Computed values

compound; symmetry; theory; E − E(I-42d) [meV per atom]
trigonal silver indium sulfide (AgInS2); P3m1; PET-OMat-S (machine-learned potential); 91.73
low cristobalite (silica); -; DFT (PBE); 2.66